DFT results

Within r²SCAN+rVV10 with HSE06 band edges, Cu2SiSe3(010)/RbDyO2(10-14) (remark: 4f levels left out) is found to have a valence-band offset (Cu2SiSe3 minus RbDyO2) of 1.80 eV and a conduction-band offset (Cu2SiSe3 minus RbDyO2) of -1.82 eV.
a film of Na(110) on VB2(10-12), coincidence cell 2 was studied in r²SCAN+rVV10, where its work of separation equals 1.54 J/m2, its shortest film–substrate distance equals 2.47 Å and its ΔΦ (Na relative to VB2) equals -2.20 eV.
a film of Na(100) on MgO(100) was studied in r²SCAN+rVV10 with HSE06 band edges (remark: this method failed a lab check: a barrier's change between two metals on one substrate), where its n-type Schottky barrier height equals 2.22 eV and its p-type Schottky barrier height equals 4.47 eV.
a film of VP(10-10) on Lu2Si2O7(110) was studied in r²SCAN+rVV10, where its shortest film–substrate distance equals 1.74 Å and its interface dipole barrier equals 0.926 eV.
the Mo(111)/monolayer antimonene junction was studied in r²SCAN+rVV10 (remark: the sheet didn't stay whole), where its work of adhesion W_adh for rigid separation equals 4.15 J/m2, its interlayer spacing at the contact equals 1.27 Å, its WF of the contact equals 4.16 eV and its shift of the vacuum level caused by the 2D overlayer equals 0.0609 eV.
an Al3Pd gate on a-HfO2 was studied in r²SCAN (remark: a learned potential made the glass; this method failed a lab check: effective work function on HfO₂), where its EWF equals 3.47 eV.
Within r²SCAN+rVV10 with HSE06 band edges, Fm-3m Ac(111) on R-3m RbLuSe2(11-20), fit 2 (remark: this method failed a lab check: a barrier's change between two metals on one substrate) is found to have an n-type Schottky barrier height of 0.296 eV and a p-type Schottky barrier height of 2.36 eV.
Ga(010) on top of baddeleyite-type HfO2(−111) was studied in r²SCAN+rVV10 with HSE06 band edges, where its n-type Schottky barrier height equals 1.98 eV.
Within r²SCAN+rVV10 with HSE06 band edges, a film of hexagonal La(0001) on Ba3W2O9(11-23) (remark: this method failed a lab check: a barrier's change between two metals on one substrate) is found to have an n-type Schottky barrier height of 0.419 eV and a p-type Schottky barrier height of 4.50 eV.
a-Nb0.7Ga0.3O2.2 deposited on GaN was studied in r²SCAN with hybrid band edges (remark: a learned potential made the glass), where its VBO (hole barrier) equals 1.37 eV.
Within r²SCAN+rVV10, a film of PbTi3O7(001) on RuSb2(010) is found to have a work of separation of 0.403 J/m2, a shortest film–substrate distance of 2.16 Å and an interface dipole barrier of 0.0281 eV.
P63/mmc InSe(0001) on Immm Rb2PtS2(011) was studied in r²SCAN+rVV10 with HSE06 band edges, where its valence-band offset (InSe minus Rb2PtS2) equals -0.695 eV and its conduction-band offset (InSe minus Rb2PtS2) equals -1.98 eV.